## amorphous InGaZnO4, Ga atom (with a share of the trapped electrons; neighbours O at 1.86, 1.90 and 1.94 Å; nearest metal Ga at 2.46 Å; 5.19 Å from the defect) at an O vacancy holding one H (charge -1; as H on metal; the missing O was bonded to 2 In and 2 Zn; nearest metals In at 2.0 Å, Zn at 2.0 Å, In at 2.5 Å, Zn at 2.8 Å and Ga at 3.6 Å)
DFT-r2SCAN results
remark: such values missed their lab check; a learned potential made the glass; it may ionize in a larger cell; metals trap two of the electrons, and in HSE06 such forms are almost never as stable as charge +1
quadrupole coupling C_Q of ⁷¹Ga: -18.2 MHz
field-gradient asymmetry η: 0.64